DFT results

Calculations on Ce2Cs2S3Te (space group #156) with r²SCAN+rVV10 shifted to the HSE06 gap yield a long-wavelength refractive index of 2.11, an ion-clamped dielectric constant of 4.44, a RI at 589 nm of 2.19, a long-wavelength Δn of 0.070, a Δn at 589 nm of 0.094 and a direct-transition absorption onset at α = 1 × 10⁴ cm⁻¹ of 2.67 eV.
With r²SCAN+U+rVV10 shifted to the HSE06 gap, we obtain for F8In2Ti (space group #12) a long-wavelength refractive index of 1.72, an ion-clamped dielectric constant of 2.96, a RI at 589 nm of 1.78, a long-wavelength Δn of 0.159, a Δn at 589 nm of 0.211 and a V_d of 14.
Calculations on FrICl6 (space group R-3m) with r²SCAN shifted to the HSE06 gap + SOC yield a long-wavelength refractive index of 2.21, an ion-clamped dielectric constant of 4.90, a RI at 589 nm of 2.51, a long-wavelength Δn of 0.057, a Δn at 589 nm of 0.073 and a direct-transition absorption onset at α = 1 × 10⁴ cm⁻¹ of 2.48 eV.
Calculations on B3F3Li2O4 (space group #19) with r²SCAN shifted to the HSE06 gap yield a long-wavelength refractive index of 1.42, an ion-clamped dielectric constant of 2.02, a RI at 589 nm of 1.43, a long-wavelength Δn of 0.045, a Δn at 589 nm of 0.047 and a V_d of 110.